Simulation summary

LaAlO3/AgSbO3, (001) orientation, at the in-plane lattice constant of LaAlO3 / a dielectric-dependent hybrid+SOC (remark: this method failed a lab check: barrier for electrons) / band offset CBM(AgSbO3) − CBM(LaAlO3) -3.715 eV
AlGaN (Al content 37.5%)/InGaN (In content 12.5%), (0001) orientation, at the in-plane lattice constant of GaN / HSE06+SOC / band offset CBM(In0.125Ga0.875N) − CBM(Al0.375Ga0.625N) -0.771 eV / calculated energy gap of Al0.375Ga0.625N 3.881 eV / calculated energy gap of In0.125Ga0.875N 2.746 eV
In0.125Al0.75Ga0.125N/AlN, (0001) orientation, at the in-plane lattice constant of AlN / HSE06+SOC / band offset CBM(AlN) − CBM(In0.125Al0.75Ga0.125N) 1.033 eV / calculated energy gap of In0.125Al0.75Ga0.125N 4.123 eV / calculated energy gap of AlN 5.636 eV
Si0.15625Ge0.84375/Si0.46875Ge0.46875Sn0.0625 on Si0.5Ge0.5(001) / HSE06+SOC / band offset CBM(Si0.46875Ge0.46875Sn0.0625) − CBM(Si0.15625Ge0.84375) -0.168 eV / band offset VBM(Si0.15625Ge0.84375) − VBM(Si0.46875Ge0.46875Sn0.0625) 0.190 eV / calculated energy gap of Si0.15625Ge0.84375 0.794 eV / calculated energy gap of Si0.46875Ge0.46875Sn0.0625 0.817 eV
K0.5Na0.5Ta0.5Nb0.5O3/KTa0.5Sb0.5O3, (001) orientation, at the in-plane lattice constant of KTa0.5Sb0.5O3 / a dielectric-dependent hybrid+SOC (remark: this method failed a lab check: barrier for electrons) / band offset CBM(KTa0.5Sb0.5O3) − CBM(K0.5Na0.5Ta0.5Nb0.5O3) 1.181 eV
SrGeO3/NaTaO3, (001) orientation, at the in-plane lattice constant of SrTiO3 / a dielectric-dependent hybrid+SOC (remark: this method failed a lab check: barrier for electrons) / band offset CBM(NaTaO3) − CBM(SrGeO3) 1.732 eV
β-(Al0.375Ga0.625)2O3/β-Al0.75In0.25GaO3, (−201) orientation, at the in-plane lattice constant of β-Ga2O3 / a dielectric-dependent hybrid+SOC / band offset CBM(β-Al0.75In0.25GaO3) − CBM(β-(Al0.375Ga0.625)2O3) -0.045 eV / calculated energy gap of β-(Al0.375Ga0.625)2O3 5.731 eV / calculated energy gap of β-Al0.75In0.25GaO3 5.527 eV
ZnMgSe (Zn content 18.75%)/MgS, (001) orientation, at the in-plane lattice constant of GaAs / HSE06+SOC / band offset CBM(MgS) − CBM(Zn0.1875Mg0.8125Se) 0.260 eV / band offset VBM(Zn0.1875Mg0.8125Se) − VBM(MgS) 1.056 eV / calculated energy gap of Zn0.1875Mg0.8125Se 3.219 eV / calculated energy gap of MgS 4.534 eV